First-principles data

r2SCAN + a Boltzmann size-effect model run on Heusler ScCu2In (space group Fm-3m, no. 225), (111)-oriented single crystal, current direction [10-1], completely diffuse boundary scattering at the surfaces (remark: not checked against measurements; its bulk resistivity comes from a calculation that missed its lab check) finished: film resistivity ρ at t = 5 nm, T = 295 K = 31.4 μΩ cm, film resistivity ρ at t = 10 nm, T = 295 K = 22.6 μΩ cm, film resistivity ρ at t = 20 nm, T = 295 K = 18.0 μΩ cm